Calculated properties

- 2H-silver cobaltite (10-10) surface (P63/mmc): r2SCAN+rVV10 semilocal electron affinity χ = E_vac − EC 4.33 eV, ionization potential (semilocal DFT) 5.42 eV
- rhombohedral CaLi2Mo2N4 (R-3m): r2SCAN meta-GGA calculated Eg 0.4 eV
- Si: silicon with 2 Si added, structure 07bc60: our DFT code (PBEsol) energy relative to the starting structure -1.71 eV
- SnS, doped with 10^18.3 cm⁻³ Na, grown at 650 °C with anion share 1: VASP (PBEsol with hybrid band edges) (remark: in holes, at the solubility limit) log₁₀ of the upper limit on doping in cm⁻³ 20.48
- orthorhombic Cl6HoSc (F222): r2SCAN+rVV10 atomic volume 28 A^3/atom
- trigonal Cl12Ge3Y2 (0001) surface (P-3): r2SCAN+D4 surface energy per unit area 0.1 J/m^2
- beryllium-doped GaSb with a dopant concentration of 10^18.85 cm⁻³, grown at 550 °C and anion share 0.5: our DFT code (r2SCAN) (remark: an upper limit) log10 of the compensating charge density in cm⁻³ 12
- MoS2 with 25% WS2, doped with 10^20.6 cm⁻³ Ta, grown at 1100 °C with anion share 0.6 and 10^−4 bar of hydrogen, annealed at 675 °C: our DFT code (r2SCAN) (remark: hydrogen from H2 or its compound with the anion, whichever gives it the lower chemical potential) base-10 logarithm of the hole concentration per cm³ 20.60, log10 dopant solubility [cm^-3] 20.86, chemical potential excess over saturation -0.196 eV
- SiO2 ferrierite (270 K, 5 bar): PBE-D3(BJ) energy with respect to the quartz polymorph 10.3 kJ/mol per T
- monoclinic F6InY (P21/m): r2SCAN+rVV10 density 5.70 g/cm3, energy above the convex hull of competing phases 8 meV per atom, cohesive energy per atom 5.22 eV/atom
- rhombohedral tricalcium borate (R-3c), neutral Ca vacancy defect (v_Ca), Ca-rich regime: r2SCAN meta-GGA formation energy 10.1 eV
- Be impurity in Al28Ga8N36: VASP (PBE+U) defect level position above Ev 1.039 eV, base-10 logarithm of the hole capture coefficient -4.97 cm³/s, Eem 2.88 eV, radiative Cn 0.188 10⁻¹³ cm³/s
- rhombohedral FeH6Th (R-3m): r2SCAN meta-GGA calculated Eg 1.4 eV
- hexagonal AsBBa3O3 (0001) surface (P63/mmc): r2SCAN+rVV10 (remark: may be polar) surface energy per unit area 0.9 J/m^2
- monoclinic BaO6PbSi2 (001) surface (P21): r2SCAN+rVV10 IP 6.2 eV
- monoclinic F7O8Sc5Sn4 (C2/m): r2SCAN+rVV10 density 4.08 g/cm3, energy above the convex hull of competing phases 116 meV per atom, cohesive energy per atom 5.82 eV/atom
- rhombohedral Cl6Cu3Rh (R3): PET-MAD, harmonic, on a structure that the potential relaxed and DFT didn't frequency of the softest zone-centre optic mode with a machine-learning interatomic potential (negative when imaginary) 38 cm⁻¹, MLIP highest zone-center phonon frequency without the non-analytical correction 381 cm⁻¹, lowest phonon frequency at cell-doubling wavevectors from a machine-learning potential (negative if imaginary) 26 cm⁻¹, largest imaginary phonon frequency from a machine-learning potential (given as negative, 0 if none) 0 cm⁻¹, highest phonon frequency from a machine-learned interatomic potential 383 cm⁻¹, ⟨ωph⟩ (ML potential) 176 cm⁻¹
- orthorhombic CdCsScTe3 (Cmcm): r2SCAN+rVV10 density 5.33 g/cm3, energy above the convex hull of competing phases 12 meV per atom, cohesive energy per atom 3.47 eV/atom
- rhombohedral AlBi2CoO6 (R3): r2SCAN+U, of the electrons alone, at long wavelengths optical index n 2.558, optical birefringence 0.075
- H2N–Si–Si–OCH3 dimers: GGA-PBE energy cost of strain and steric crowding 0.16 eV per dimer, ionisation potential 3.76 eV
- Sr2PdO3 (Immm): HSE06 hybrid DFT calculated Eg^dir 2.29 eV
- AcSnI (P-3m1): r2SCAN+rVV10 energy of exfoliation 11.4 meV Å⁻²
- MoIrPd (P2/m), (100) surface: RPBE RPBE-calculated hydrogen adsorption energy ΔE_H* -0.24 eV, adsorption energy of CO calculated with the RPBE functional -1.07 eV, ΔE(*H) − ΔE(*CO) (GGA-RPBE) 0.84 eV
- orthorhombic Ba4Ge4H (001) surface (Pmmn): r2SCAN+rVV10 surface energy per unit area 0.4 J/m^2